Simulation summary

compound & system & method & outward z-displacement of NH at time 59.51 fs [Å] & outward z-displacement of NH at time 74.95 fs [Å] & outward z-displacement of NH at time 91.82 fs [Å] \\
\hline
Si₃N₄(0001) (β phase, OH coverage: 6.0 nm⁻², NH coverage: 6.0 nm⁻²) & recoil ejection of NH from the surface, NH launched as a whole with 11.47 eV along the outward normal, its N having 2 bonds to surface Si and lying 1.35 Å below the outermost atom, 1.50 nm² surface cell, T = 0 K, single trajectory & r2SCAN molecular dynamics & 3.52 & 4.01 & 4.52 \\